We ran r2SCAN on HfV3Ga2N2 (space group P3m1) and found that its intrinsic resistivity at 300 K is 65.3 uOhm cm.
When Zr2CSn (space group R-3m) (on the lattice of Ti2CSn) is calculated with PBEsol, the intrinsic resistivity at 300 K is 12.3 uOhm cm.